HSE06-D3(BJ)//r²SCAN+rVV10 gives the reaction O-Zr(C5H5)(NMe2)2* + O3 → O-Zr(C5H5)(NMe2)(NMeCH2-OOOH)* (oxidant's insertion; following O-H* + ZrCp(NMe2)3 → O-Zr(C5H5)(NMe2)2* + HNMe2; the grafted Zr is bonded to one O of the surface) on α-cristobalite SiO2(101) with 4.9 single Si-OH groups per nm² (1.63 nm² cell) (remark: not checked against measurements; a higher saddle may lie on the way; a lower path may exist; an electron probably moves on adsorption; one determinant describes ozone poorly; the surface has already gained unpaired spins) an energy barrier measured from the adsorbed state of 0.59 eV and an overall reaction barrier, maximum energy rise from any state to a subsequent state of 0.59 eV.
RPBE//r²SCAN+rVV10 predicts that the reaction GaCl3(g) → GaCl2* + Cl* (dissociative adsorption; GaCl2 goes to the Ge rest atom and Cl to the Ge adatom) at an adatom and the nearest rest atom (bare Ge and bare Ge) on clean adatom-covered Ge(111)-(2×2) surface (1.66 nm² cell) (remark: r2SCAN+rVV10 missed its lab check on barriers) has an energy barrier measured from the adsorbed state of 0.18 eV, a transition-state energy relative to the separated reactants of -0.63 eV and a reverse barrier of 0.09 eV.
RPBE//r²SCAN+rVV10 gives the etch step (*N)2(*NH)SiH + HCl(g) → (*N)(*NH)SiHCl + *NH (HCl breaking the Si-N back bond (to *N)) on β-Si3N4 (0001) slab, Si-H coverage 6.0 nm⁻² and NH coverage 6.0 nm⁻² (1.50 nm² cell) (remark: r2SCAN+rVV10 missed its lab check on barriers) an activation energy Ea with respect to the adsorbed reactant state of 1.50 eV, a transition-state energy relative to the separated reactants of 1.45 eV and a reverse barrier of 0.18 eV.
RPBE//r²SCAN+rVV10 predicts that the reaction SiH3CH3(g) → SiH3* + CH3* (dissociative adsorption) at two top atoms that face each other across a trough (bare Si and bare Si) on otherwise H-covered Si(110) (1.25 nm² cell) (remark: r2SCAN+rVV10 missed its lab check on barriers) has an energy barrier measured from the adsorbed state of 0.85 eV, a transition-state energy relative to the separated reactants of 0.96 eV, a reverse barrier of 2.47 eV and an overall reaction barrier, maximum energy rise from any state to a subsequent state of 0.96 eV.